Simulation summary

[r²SCAN] SrFePdAl₅ (Imm2): cell volume per atom = 18.6 Å³ per atom